Calculated properties

crystal; symmetry; method; bulk modulus [GPa]
Ta2Co3Sn; P63/mmc; PET-OMat-S (machine-learned potential); 195
orthorhombic HgP2; Pna21, orthorhombic; PBEsol; 66
tetragonal AlHgCdAgTe4; I-4, tetragonal; r2SCAN; 43
orthorhombic In2YN3; Immm, orthorhombic; PBEsol; 172